| Crystal | Space group | Case | Functional | Remark | Result |
|---|---|---|---|---|---|
| HfO2 | Pca21 | Mg on Hf's site next to Ta on Hf's site, charge -2, spin 1/2, about C1 symmetry, nucleus: O with 3 Hf at 2.11 to 2.20 Å and 1 Ta at 2.24 Å, 2.24 Å from the atom with the most spin | HSE | the electron may be partly the host's own | smallest-magnitude principal value of the ¹⁷O hyperfine tensor 2.99 MHz; ¹⁷O A-tensor eigenvalue of intermediate magnitude 4.37 MHz; largest-magnitude principal value of the ¹⁷O hyperfine tensor -8.09 MHz; core-polarization contribution to the ¹⁷O isotropic hyperfine coupling constant 1.92 MHz |
| CO* → C* + O* step on the Al/Co-terminated CoAl(110) surface at a CO precoverage of 6.6 per nm² | - | 0.91 nm² of surface per periodic cell | RPBE//rev-vdW-DF2 | the layer rearranges into a higher form than its reference, and a lower one may exist | intrinsic activation energy of the surface step, from the adsorbed reactant 2.23 eV; reverse barrier height, Eb,rev, from products at infinite separation on the surface 1.87 eV; change in transition-state energy from the clean surface, with both energies relative to the gas 0.71 eV |
| H2* → 2 H* on the (111) facet of NiSi2, Si-terminated and precovered with 9.5 Cl per nm² | - | 1.15 nm² of surface per periodic cell | RPBE//rev-vdW-DF2 | the surface itself rearranges; DFT didn't follow the whole path | intrinsic activation energy of the surface step, from the adsorbed reactant 1.25 eV; reverse barrier height, Eb,rev, from products at infinite separation on the surface 1.17 eV; transition-state level on the energy profile, with the gas-phase reactant as zero 1.25 eV; change in transition-state energy from the clean surface, with both energies relative to the gas 0.33 eV |
| gas-phase ion-pair formation e⁻ + MnCp(CO)2(N2) → Mn(CO)2(N2)⁺ + Cp⁻ + e⁻ | - | - | PBE0-D3(BJ)//ωB97X-D3(BJ) | not checked against measurements | Eth (thermochemical, 0 K) 8.73 eV |
| a shorted capacitor of wurtzite Al0.67Sc0.33N (0001) between Ti-ended TiN(111) electrodes | - | 8 cation planes thick, ordered alloy with zigzag chains of the rarer cation, rock-salt TiN strained to fit the film, abrupt single-domain model, polarized from bottom to top, with one N vacancy in the layer of cation plane 7 from the bottom, one per 55 Å², neutral cell, planes counted from the interface that the polarization points away from | r2SCAN+rVV10 | not checked against measurements; the electrode is strained by up to 5.6% | average Bader charge of the cations in cation plane 1 2.14 e; average Bader charge of the cations in cation plane 2 2.23 e; average Bader charge of the cations in cation plane 3 2.23 e; average Bader charge of the cations in cation plane 4 2.23 e; average Bader charge of the cations in cation plane 5 2.23 e; average Bader charge of the cations in cation plane 6 2.21 e |
| Ta | Im-3m | N migration by the interstitial mechanism | r2SCAN+rVV10 on rescaled r2SCAN geometries | the same calculation in r2SCAN missed its lab check on diffusivities | activation barrier for 3D migration neglecting zero-point vibrational energy 1.54 eV; migration energy Em for three-dimensional diffusion including r2SCAN ZPE 1.50 eV |
| Ge4SeS3 | P-1 | Re on Ge's site, an ordered alloy, on the 2i site with 2 S + 1 Se neighbours at a mean 2.48 Å | r2SCAN+rVV10 with HSE06 band edges | - | ZPL of the conduction-band-to-defect transition (initial charge state 0) 1.02 eV; lattice relaxation energy for electron capture by the 0 charge state 0.19 eV; mean phonon energy ħω for electron capture at q = 0 23 meV; Huang–Rhys factor (lower bound) for electron capture in the 0 charge state 8.1; classical barrier for electron capture by multiphonon emission at a center of charge 0 0.92 eV; spectral width of the emission at T = 300 K (e⁻ capture, initial q = 0) 0.24 eV |
| the aqueous cleavage of the Si-P bond of Si(OH)3-PH2 (a cluster model of phosphorus-doped silicon) by OH⁻ | - | 3 further explicit waters, etchant at 1 mol/L, associative path | ωB97M-V/C-PCM//B3LYP-D4 | this method missed its lab check | G(reactant complex) − G(separated reactants) at 25 °C -19.7 kJ/mol; Gibbs energy of activation for TS1 measured from the separated reactants (Si-O formation and H transfer, 25 °C) 33.5 kJ/mol; ΔG of the first intermediate (adduct) vs. separated reactants at 25 °C 6.3 kJ/mol; G(INT2) − G(separated reactants) at 25 °C (bond broken, new group on the center) -49.5 kJ/mol; Gibbs free energy of TS3 (H transfer) relative to the separated reactants at 25 °C -37.7 kJ/mol; G(product complex) − G(separated reactants) at 25 °C -92.3 kJ/mol |
| a-In–Ga–Zn–O with cation ratio In:Ga:Zn = 3:1:1 | - | O atom (neighbours In at 2.02 Å (which has 5 O), In at 2.07 Å (5 O), In at 2.31 Å (5 O); 2.58 Å from the defect) at interstitial H (charge -1; as H on metal; nearest metals Zn at 1.6 Å, In at 2.3 Å, In at 2.6 Å, Zn at 3.7 Å and Ga at 3.7 Å) | r²SCAN | not checked against measurements; a learned potential made the glass; usually not the lowest form at this charge; includes a lasting rearrangement of the glass; without the cell's charged background, about 0.2 eV higher per unit of positive charge; with the core hole its sign may differ | initial-state contribution to the O 1s binding energy shift from the average over O atoms in the defect-free film -0.30 eV; initial-state O 1s core-level binding energy shift relative to the same atom in the defect-free structure -0.63 eV |
| gaseous Ta(NtBu)H3 | - | name: (tert-butylimido)trihydridotantalum | binary-encounter-Bethe (BEB) theory on G0W0 levels//ωB97X-D3(BJ) | not checked against measurements | total electron-impact ionization cross section Q_ion(10 eV) 0.0337 Å²; total electron-impact ionization cross section Q_ion(12 eV) 0.783 Å²; total electron-impact ionization cross section Q_ion(15 eV) 3.34 Å²; total electron-impact ionization cross section Q_ion(20 eV) 8.27 Å²; total electron-impact ionization cross section Q_ion(30 eV) 14.8 Å²; total electron-impact ionization cross section Q_ion(50 eV) 19.6 Å² |
| 4H-carborundum | - | boron-fluorine pair (B_C–F_i), 4H polytype, charge -1, spin 1/2, on the quasi-cubic site of C, about Cs symmetry, nucleus: Si with 1 F at 1.88 Å, 3 C at 1.88 to 1.94 Å and 1 B at 2.03 Å, 2.03 Å from the atom with the most spin, mean of 2 alike | r2SCAN on HSE06 geometries | this charge is never the stable one; the isotropic part lacks core polarization | isotropic part of the ²⁹Si hyperfine tensor -61.5 MHz; anisotropic ²⁹Si hyperfine constant b (A∥ = a + 2b) -11.8 MHz |
| α-quartz germanium oxide | - | nitrogen-nitrogen pair (N_O–N_O), charge -1, spin 1/2, about C1 symmetry, nucleus: Ge with 3 O at 1.74 to 1.76 Å and 1 N at 1.81 Å, 1.81 Å from the atom with the most spin | r2SCAN on HSE06 geometries | this charge is never the stable one; the isotropic part lacks core polarization | isotropic component of the germanium-73 hyperfine tensor 20.6 MHz; ⁷³Ge axial hyperfine parameter b (defined by A∥ = a + 2b) -0.56 MHz |
| single Ca atom on S-deficient freestanding monolayer 1T-SnS2, with a closest pair of S atoms removed from the top and bottom surfaces | - | - | r2SCAN+rVV10 | this method missed its lab check | E_sheet + E_free atom − E_sheet+atom at the most stable site 4.85 eV; lowest-energy-site energy with respect to bulk calcium -2.62 eV; ΔE at the most stable site, relative to an adatom on the defect-free sheet -0.75 eV |
| CH2CCHNH2 adsorbed on Al/Cu-terminated θ-CuAl2(101) | - | - | r2SCAN+rVV10//rev-vdW-DF2 | the same calculation in rev-vdW-DF2 missed its lab check on binding energies | harmonic free energy of adsorption at 10 Pa and 200 °C -1.17 eV; harmonic free energy of adsorption at 10 Pa and 300 °C -0.87 eV; harmonic free energy of adsorption at 10 Pa and 400 °C -0.57 eV |
| Ga3AlP4 | P-43m | interstitial Zn, an ordered alloy | DD-RSH-CAM | - | d_min(Zn–P), q = +2 2.40 Å |
| C2H5-precovered Mo(110) (3.6 C2H5 per nm²) with adsorbed MoO2Br2 | - | 1.12 nm² of surface per periodic cell | RPBE//rev-vdW-DF2 | the same calculation in rev-vdW-DF2 missed its lab check on clean surfaces; the layer rearranges into a higher form than its reference, and a lower one may exist; it may split as it lands | ΔE_ads relative to the clean surface (positive = weaker adsorption) 0.87 eV |
| amorphous Ga2O3 | - | O atom (bonded to 3 Ga; 2.72 Å from the defect) at an O vacancy with one H 2.3 Å away (charge -1; as H on metal; the missing O was bonded to 3 Ga; the metals nearest to the vacant site are Ga at 1.0 Å, Ga at 1.7 Å, Ga at 3.0 Å, Ga at 3.5 Å and Ga at 3.6 Å) | LAK on r2SCAN geometries | such values missed their lab check; a learned potential made the glass; metals trap two of the electrons; includes a lasting rearrangement of the glass | ¹⁷O quadrupole coupling C_Q (eQV_zz/h) 5.49 MHz |
| cubic zinc-blende ZnO with Y substituted on 8.33% of the cation sites and 4.17% of the cation sites left vacant for charge compensation | - | fully relaxed, single Zn42Y4O48 SQS | r2SCAN+rVV10 | - | mean Bader charge on Zn atoms 1.27 e; mean Bader charge on Y atoms 2.21 e; mean Bader charge on O atoms -1.30 e |
| the reaction Ni(tmeda)Cl2* → Ni(tmeda)Cl* + Cl* on Ni/Si-terminated NiSi(111) precovered with 5.2 Cl per nm² | - | 1.54 nm² cell, tmeda: tetramethylethylenediamine | harmonic transition-state theory on rev-vdW-DF2 | this method missed its lab check on clean surfaces' barriers; the layer rearranges into a higher form than its reference, and a lower one may exist; the search may have missed a lower arrangement of the layer; any barrier to entering the layer is left out; may be too fast, as any rise to the separated fragments isn't counted | log10 of the reactive sticking probability at 300 °C, assuming no blocking by the layer 0.0 |
| SiOC(CH3)(CHC(CH3)(O)) adsorbed on Sc/Si-terminated ScSi(010) (axes c < a < b) | - | - | optB88-vdW//rev-vdW-DF2 | the same calculation in rev-vdW-DF2 missed its lab check | E_form using CH4, H2O, SiH4 and H2 gases as references 2.16 eV |
| O interstitial near the amorphous ZrO2/amorphous Al2O3 interface | - | in a-Al2O3, 1.5 Å from interface 1, bonded to 1 Al + 3 Zr for q = +2 and 3 Al + 1 Zr for q = -2 | HSE | one site in one model; the defect moves or rebonds away from this site; its depth differs with its charge | total spin magnetisation in charge state +2 0.00 μ_B; nearest-neighbor distance of the O atom, to Al, charge state +2 1.816 Å; IAO atomic charge of O for the defect in charge state +2 -0.84 e |
| (-111)-oriented monoclinic ZrO2 after surface hydroxylation (4.5 × 10¹⁴ OH/cm² in bridging sites) | - | C atom (in C7H12NZr; bonded to H, 2 C and Zr; one of 5 alike) of the adsorbed product of the step O-Zr(C5H5)(NMe2)2* → O-ZrH(C5H5)(NMe2)* + MeN=CH2 (earlier: ZrCp(NMe2)3 binds at O-H and loses NMe2 as HNMe2), surface coverage 0.75 nm⁻² | HSE06 ΔSCF on r2SCAN+rVV10 geometries | its lab check passed, but had no case like this; the product may have lower forms | binding energy Eb of the carbon 1s level with respect to the vacuum level of the surface without adsorbates (calibrated to one measured line) 289.37 eV |
| a-In–Ga–Zn–O with cation ratio In:Ga:Zn = 2:1:2 | - | hydroxyl's H at an O vacancy holding two H (charge +2) | HSE06 on r2SCAN geometries | such values missed their lab check, which had only other elements; a learned potential made the glass; some sites aren't minima in HSE06; some sites include a lasting rearrangement of the glass | mean abs(C_Q) for ²H over 7 sites 0.222 MHz; min. absolute ²H QCC (C_Q, 7 sites) 0.153 MHz; maximum magnitude of the ²H quadrupolar coupling constant C_Q over 7 sites 0.275 MHz; standard deviation (1σ) of the magnitude of the ²H quadrupolar coupling constant C_Q over 7 sites 0.044 MHz |
| Al8SbAs7 | F-43m, no. 216 | iridium substitutional on aluminum, ordered alloy, 16e site, 3 As + 1 Sb neighbours at a mean 2.49 Å | r2SCAN with HSE06 band edges | such peaks were too low in GaN | peak photon energy emitted if electron capture by the +1 charge state is radiative 0.66 eV |